Task: estimate the r2SCAN+rVV10 result for a (11-1)-oriented surface of B3O6Sb (#5).
Answer: surface energy γ 0.9 J/m²

Task: estimate the DFT-r2SCAN result for a (112)-oriented surface of Be3Mn (#123).
Answer: surface energy γ 2.7 J/m²